tetragonal BiCuSn (I4mm); DFT-LDA; ΔE_f: 0.20 eV atom⁻¹